DFT results

a-InGaZnO4 with interstitial H, charge -1, with H bonded to Zn at 1.79 Å, In at 1.97 Å, and 2.63 Å from the nearest O by r2SCAN (remark: a learned potential made the glass; this method's wavenumbers just missed their lab check) => highest harmonic wavenumber of H 1336 cm-1, Bader charge of H -0.48 e